First-principles data

the gas-phase dissociative ionization e⁻ + BBr3(py) → BBr3 + pyridine⁺ + 2 e⁻ (py: pyridine) was studied in PBE0-D3(BJ)//ωB97X-D3(BJ) (remark: not checked against measurements), where its thermochemical reaction threshold ΔE(0 K) equals 10.23 eV.